First-principles data

1. amorphous Ga-Zn oxide (Ga:Zn = 1:5), Zn atom (bonded to 4 O; 3.18 Å from the defect) at an O vacancy with one H 2.8 Å away (charge -1; as H on metal; the missing O was bonded to 1 Ga and 2 Zn; the metals nearest to the vacant site are Zn at 1.5 Å, Ga at 1.6 Å, Zn at 1.9 Å, Zn at 3.2 Å and Zn at 3.5 Å): r2SCAN (remark: not checked against measurements; a learned potential made the glass; metals trap two of the electrons, and in HSE06 such forms are almost never as stable as charge +1; without the cell's charged background, about 0.2 eV higher per unit of positive charge; with the core hole its sign may differ) initial-state Zn 1s binding-energy shift (relative to its element's mean in the defect-free film) 0.02 eV, initial-state Zn 1s binding-energy shift (relative to the same atom without the defect) -0.13 eV